Simulation summary

crystal & space group & method & result \\
\hline
MgOs$_3$B$_4$ & Cmcm, no. 63 & r²SCAN & states at Fermi level with spin-orbit coupling 0.30 per eV per atom; cohesive energy with spin-orbit coupling 6.47 eV/atom \\
Mg$_5$Ag$_5$Zn$_2$ & R$\bar{3}$m, no. 166 & r²SCAN & mean Bader basin volume (Mg) 6.8 Å³; mean Bader basin volume (Ag) 28.8 Å³; mean Bader basin volume (Zn) 19.8 Å³ \\